Simulation summary

Within HSE06, H interstitial near the amorphous HfO2/amorphous InGaZnO4 interface (5.8 Å into the amorphous InGaZnO4 from interface 2, bonded to 1 O at charge +1, bonded to 1 O at charge -1) (remark: one site in one model; shallow levels aren't counted) is found to have a stable charge state across the a-InGaZnO4 band gap of 1 e.

H interstitial near the amorphous SiO2/amorphous InGaZnO4 interface (5.3 Å into the amorphous InGaZnO4 from interface 1, bonded to 1 O at charge +1, bonded to 1 Ga at charge -1) was studied in r²SCAN (remark: one site in one model; shallow levels aren't counted), where its stable charge state across the a-InGaZnO4 band gap equals 1 e.

Within HSE06, missing O atom with 2 F atoms added, near the boundary of amorphous Al2O3 on amorphous InGaZnO4 (2.0 Å into the amorphous Al2O3 from interface 2) (remark: one site in one model; shallow levels aren't counted) is found to have a stable charge state across the a-InGaZnO4 band gap of 0.00 e.